With DD-RSH-CAM, we obtain for Si on Al's site in InAl3As4 (space group P-43m) (an ordered alloy) (remark: a less sure level; may be too deep; a charge may not be stable; this method missed its lab check) a transition level above valence band (+1/0) of 2.06 eV, a transition level below conduction band (+1/0) of 0.20 eV, a transition level above valence band (0/-1) of 2.10 eV and a transition level below conduction band (0/-1) of 0.16 eV.

With rev-vdW-DF2, we obtain for a single Ir_Si defect 2.5 Å beneath the Si-terminated t-WSi2(112) surface a height of Ir above the clean surface's top atoms of -2.26 Å, a displacement of Ir from the lattice site of 0.32 Å, a distance from Ir to the nearest Si of 2.48 Å, a distance from Ir to the nearest W of 2.52 Å, a Bader charge of Ir of -1.10 e and a largest displacement of a host atom of 0.52 Å.

With optB88-vdW//rev-vdW-DF2, we obtain for NO adsorbed on the Rh(111) surface with 1.9 preadsorbed acetylacetonate ligands per nm² (1.57 nm² cell, acac: acetylacetonate) (remark: the same calculation in rev-vdW-DF2 missed its lab check on clean surfaces; the clean surface's cell may differ in width) a change in adsorption energy from the clean surface (positive if weaker) of -0.10 eV.

With GGA-PBEsol, we obtain for the band of the twist of SiH2 bonded to Ge and Si (mixed with the rock of SiH3 bonded to Si; one mode per cell) at the reacting site after the step Si2H6(g) → Si2H5* + H* (at two bonded surface atoms (bare Si and bare Ge)) on (110)-oriented silicon with hydrogen surface termination outside the reaction site (1.3 nm² cell) (remark: not checked against measurements; the product may have lower forms; rough, from few k-points) an infrared intensity (per cell, summed over both in-plane directions) of 4.3 km/mol.

Calculations on the gas-phase protolysis InF3 + (CH3)3CNH2 → In((CH3)3CNH)F2 + HF with CCSD(T)//ωB97X-D3(BJ) yield a reaction enthalpy at 298 K of 5.6 kJ/mol.

Calculations on a silver dopant on an aluminum site in corundum (alumina) (net spin 1 μB at charge -1 and 0 μB at charge -2) with HSE (remark: such values missed their lab check) yield an emission width at 0 K (electron capture at charge -1) of 0.63 eV and an emission width at 0 K (hole capture at charge -2) of 0.59 eV.

With HSE, we obtain for a defect pair of a silicon monovacancy and a phosphorus dopant on a silicon site in hafnium silicate (space group I41/amd) (charge 0, spin 1/2, about C1 symmetry, nucleus: Si with 4 O at 1.62 to 1.63 Å, 2.9 Å from the atom with the most spin) (remark: the isotropic part lacks core polarization) an isotropic ²⁹Si hyperfine coupling a of -0.18 MHz and an axial ²⁹Si hyperfine coupling b (A∥ = a + 2b) of -0.51 MHz.

With r²SCAN, we obtain for a defect pair of a sulfur dopant on an oxygen site and a nitrogen dopant on an oxygen site in zinc oxide (charge -1, C1 symmetry, local vibrational mode: the 2nd highest of 4) (remark: its lab check passed, but had no case like this) an isotope shift of the harmonic wavenumber (¹⁵N in place of ¹⁴N at the defect's N) of -17.5 cm-1.

With HSE06 on r2SCAN+rVV10 geometries, we obtain for layered hexagonal (held flat) Al0.75Sc0.25N with O on 6.25% of anion sites and compensating vacancies on 2.08% of cation sites (clamped to the wurtzite phase's (0001) plane at +1% biaxial strain, one quasi-random Al35Sc12N45O3 cell) (remark: not checked against measurements) an energy relative to the wurtzite film of 221.3 meV per formula unit.

Calculations on Pb on Si's site in β-Si3N4 (space group P63/m) (charge -1, spin 1/2, about Cs symmetry, nucleus: N with 2 Si at 1.65 to 1.66 Å and 1 Pb at 2.15 Å, 2.15 Å from the atom with the most spin, mean of 2 alike) with r2SCAN on HSE06 geometries (remark: this charge is never the stable one; in a test radical the isotropic part was over 25% off the all-electron value) yield an isotropic ¹⁴N hyperfine coupling a of 66.4 MHz and an axial ¹⁴N hyperfine coupling b (A∥ = a + 2b) of 9.46 MHz.

With BEEF-vdW on rescaled rev-vdW-DF2 geometries, we obtain for chemisorbed S on stepped Ir(211) (1.4 S atoms/nm², most stable site) (remark: the same calculation in rev-vdW-DF2 missed its lab check on pure metals) an adsorption energy (S taken from gaseous H2S minus H2, negative if exothermic) of -2.29 eV.

With LAK on r2SCAN geometries, we obtain for an O atom (neighbours Zn at 1.85 Å (which has 3 O), In at 2.07 Å (4 O), Zn at 2.16 Å (4 O), Zn at 2.18 Å (5 O); 3.18 Å from the defect) at an O vacancy holding one H (charge 0; as H on metal; the missing O was bonded to 2 Ga and 2 Zn; nearest metals Ga at 1.8 Å, Ga at 2.1 Å, Zn at 2.5 Å, Zn at 2.9 Å and Zn at 2.9 Å) in amorphous In-Ga-Zn oxide (In:Ga:Zn = 1:3:6) (remark: not checked against measurements; a learned potential made the glass; this form is never the stable one in HSE06) an isotropic ¹⁷O hyperfine coupling of -47.3 MHz, a principal ¹⁷O hyperfine value (smallest in size) of -32.9 MHz, a principal ¹⁷O hyperfine value (middle in size) of -33.1 MHz and a principal ¹⁷O hyperfine value (largest in size) of -76.1 MHz.

With HSE, we obtain for a defect pair of an oxygen monovacancy and a tungsten dopant on a hafnium site in monoclinic hafnium oxide (charge -2, spin 1, on the O site with 3 Hf at a mean 2.08 Å, about C1 symmetry, nucleus: O with 2 Hf at 2.03 to 2.14 Å and 1 W at 2.06 Å, 2.06 Å from the atom with the most spin) (remark: the ground state is unsure) a principal ¹⁷O hyperfine value (smallest in size) of -1.06 MHz, a principal ¹⁷O hyperfine value (middle in size) of -4.79 MHz, a principal ¹⁷O hyperfine value (largest in size) of 6.74 MHz and a core-polarization part of the isotropic ¹⁷O hyperfine coupling of 3.38 MHz.

Calculations on a defect pair of a manganese dopant on a gallium site and a fluorine dopant on a nitrogen site in gallium nitride (net spin 4 μB at charge 0 and 5 μB at charge -1) with HSE (remark: one charge is never the lowest (negative U); may be a broken-symmetry spin state; it has rearranged away from the named sites; such energies were too low in their lab check) yield a vertical photoionization energy (electron release from charge -1) of 1.57 eV and a vertical emission energy if radiative (hole capture at charge -1) of 1.64 eV.

Calculations on a niobium dopant on an indium site in indium phosphide (net spin 0 μB at charge +2 and 1 μB at charge +1) with DD-r2SCAN yield a transition level above valence band (+2/+1) of 0.29 eV and a transition level below conduction band (+2/+1) of 1.18 eV.

With rev-vdW-DF2//r2SCAN+rVV10, we obtain for the etch step CHF3(g) → CHF2 (on 1 As) + F (on 1 In) (CHF3 breaking its C-F bond) on clean (110) facet of InAs (1.57 nm² cell) (remark: not checked against measurements) an adsorption energy before reaction (negative if bound) of -0.23 eV and a reaction energy (from the separated reactants to the product) of -0.44 eV.